| Crystal | Space group | System | Theory | Result | measured |
|---|---|---|---|---|---|
| MgAg5Bi2Se8 | I-4m2 | far pair | r²SCAN | unit cell dimension a 8.642 Å; unit-cell edge length c 24.45 Å; shortest Mg···Mg pair distance d_min 7.486 Å | - |
| Sn3Se2S4 | - | freestanding sheet | r²SCAN | unit cell dimension a 6.451 Å; lattice parameter b 11.17 Å; mean nearest-neighbour distance 2.600 Å; z_max − z_min of the atomic positions 3.214 Å; mean bond length at the Se site for 3-fold coordination 2.701 Å | - |
| Rb2SiS3 | No. 12 | B-on-Si substitution, 1/6 substitution | HSE | unit cell dimension a 13.31 Å; lattice parameter b 6.893 Å; unit-cell edge length c 9.715 Å; avg. dopant–NN distance (4 neighbors) 1.924 Å; relative change in mean atomic volume -0.954 % | - |
| Be2Zn3Se5 | R3m | - | HSE | unit cell dimension a 3.875 Å; unit-cell edge length c 47.76 Å | - |
| stishovite (SiO2) | - | Na-on-Si substitution, 12.5% Na doping | r²SCAN | unit cell dimension a 4.246 Å; unit-cell edge length c 2.753 Å; avg. dopant–NN distance (6 neighbors) 2.044 Å; relative change in mean atomic volume 6.127 % | - |
| Cd5OS4 | No. 119 | - | HSE | unit cell dimension a 4.082 Å; unit-cell edge length c 27.91 Å; ρ 5.043 g cm⁻³; mean nearest-neighbour distance 2.451 Å; shortest interatomic distance d_min 2.257 Å | - |
| ZrGeO4 | No. 88 | Si-on-Ge substitution, 10% Si doping | r²SCAN | unit cell dimension a 4.865 Å; unit-cell edge length c 10.59 Å; avg. dopant–NN distance (4 neighbors) 1.663 Å; relative change in mean atomic volume -0.587 % | - |
| TiAu4 | C2/m | - | r²SCAN | unit cell dimension a 9.222 Å; lattice parameter b 3.984 Å; unit-cell edge length c 6.522 Å | - |
| rhombohedral Al4C3 | No. 166 | Ge-on-C substitution (5-fold site), 1/27 substitution | r²SCAN | unit cell dimension a 3.364 Å; unit-cell edge length c 25.25 Å; avg. dopant–NN distance (5 neighbors) 2.273 Å; relative change in mean atomic volume 2.865 % | - |
| HgTlCl | No. 129 | - | r²SCAN | unit cell dimension a 4.459 Å; unit-cell edge length c 9.111 Å; ρ 8.076 g cm⁻³; mean nearest-neighbour distance 3.036 Å; shortest interatomic distance d_min 2.978 Å | - |
| Ta3MnIr4 | Cmmm | - | r²SCAN | unit cell dimension a 7.508 Å; lattice parameter b 8.051 Å; unit-cell edge length c 4.077 Å; ρ 18.42 g cm⁻³; mean nearest-neighbour distance 2.692 Å; mean bond length at the Mn site for 12-fold coordination 2.768 Å | - |
| NaAlP2S6 | No. 43 | Br-on-S substitution (site 2 of 3), 1/24 substitution | HSE | unit cell dimension a 8.180 Å; lattice parameter b 11.19 Å; unit-cell edge length c 21.16 Å; relative change in mean atomic volume 1.069 % | - |
| TaNbMoAl9 | No. 8 | - | r²SCAN | unit cell dimension a 9.260 Å; lattice parameter b 3.875 Å; unit-cell edge length c 11.32 Å | - |
| Sr2NH | No. 227 | - | r²SCAN | unit cell dimension a 10.81 Å; ρ 4.000 g cm⁻³; mean nearest-neighbour distance 2.650 Å; mean bond length at the Sr site for 6-fold coordination 2.708 Å | - |
| Ca3Ga2O6 | No. 139 | - | HSE | unit cell dimension a 3.767 Å; unit-cell edge length c 19.00 Å; ρ 4.381 g cm⁻³; mean nearest-neighbour distance 2.001 Å; shortest interatomic distance d_min 1.851 Å | - |
| Ti5Te4 | I4/m | - | r²SCAN | unit cell dimension a 10.20 Å; unit-cell edge length c 3.759 Å | a = 10.16, c = 3.77 Å (Te4Ti5 type) |
| Ba2ZnO3 | C2/c | Ru substituting for Zn, 1 in 4 | HSE | unit cell dimension a 5.773 Å; lattice parameter b 11.49 Å; unit-cell edge length c 12.70 Å; avg. dopant–NN distance (4 neighbors) 2.051 Å; relative change in mean atomic volume 0.316 % | - |
| Hf5RuZn4 | P4/mmm | Ti substituting for Hf (site 1 of 3), 1 in 20 | r²SCAN | unit cell dimension a 3.257 Å; unit-cell edge length c 16.37 Å; avg. dopant–NN distance (8 neighbors) 2.757 Å; relative change in mean atomic volume -0.636 % | - |
| Al4TiO8 | No. 12 | Pb-on-Al substitution (4-fold site), 1/12 substitution | r²SCAN | unit cell dimension a 11.82 Å; lattice parameter b 2.976 Å; unit-cell edge length c 9.440 Å; avg. dopant–NN distance (4 neighbors) 2.137 Å; relative change in mean atomic volume 3.327 % | - |
| Cu3Au-type Pd3Sn | - | Pt-on-Pd substitution, 1/24 substitution | r²SCAN | unit cell dimension a 4.003 Å; avg. dopant–NN distance (12 neighbors) 2.833 Å; relative change in mean atomic volume 0.076 % | - |
| Au2GaSn2 | Cmc21 | In substituting for Ga, 1 in 6 | r²SCAN | unit cell dimension a 4.325 Å; lattice parameter b 13.10 Å; unit-cell edge length c 8.606 Å; avg. dopant–NN distance (5 neighbors) 2.788 Å; relative change in mean atomic volume 1.336 % | - |
| LiNbO3-type LiTaO3 | - | Ga-on-Ta substitution, 25% Ga doping | HSE | unit cell dimension a 5.100 Å; unit-cell edge length c 13.98 Å; avg. dopant–NN distance (6 neighbors) 1.987 Å; relative change in mean atomic volume -0.132 % | - |
| Ruddlesden–Popper Sr3Ti2O7 | No. 139 | Hf-on-Sr substitution (9-fold site), 16.7% Hf doping | r²SCAN | unit cell dimension a 3.905 Å; unit-cell edge length c 20.26 Å; relative change in mean atomic volume -0.263 % | - |
| V3W | No. 63 | - | r²SCAN | unit cell dimension a 6.063 Å; lattice parameter b 8.548 Å; unit-cell edge length c 4.301 Å; ρ 10.03 g cm⁻³; mean nearest-neighbour distance 2.591 Å; shortest interatomic distance d_min 2.588 Å | - |